Calculated properties

[BLYP+D3(BJ)] Ba2AgSbO6 [I4/m, tetragonal]: effective mass of electrons = 2.48 mₑ
[DFT-PBEsol] delafossite AgAlO2 [R-3m, rhombohedral], -0.75% uniaxial strain along [11-20]: effective mass of electrons = 0.50 mₑ
[r2SCAN+rVV10] MgAt2 [I-42d, tetragonal]: effective mass of electrons = 0.25 mₑ
[PBEsol+D3(BJ)] CdHg3Mg4S2Se6 [Cm, monoclinic], +1% uniaxial strain along [010]: effective mass of electrons = 0.08 mₑ
[DFT-PBEsol] NaCuC2 [P4/mmm, tetragonal]: effective mass of electrons = 0.34 mₑ
[rVV10] C16H11BrO [P21/c, monoclinic], at 1.5 GPa (remark: doubtful): effective mass of electrons = 5.20 mₑ
[mTASK] Li2Lu2Pd2SiGe [R3m]: effective mass of electrons = 0.36 mₑ
[AM05] Cs2HgSe2 [C2/m, monoclinic], on the lattice of Cs2HgPo2 (remark: doubtful: a control may not isolate what it is meant to, or may not be quite as described): effective mass of electrons = 0.39 mₑ